BaCaY4O8 (F-43m, No. 216) was studied in DFT-PBEsol, where its calculated energy band gap equals 3.77 eV.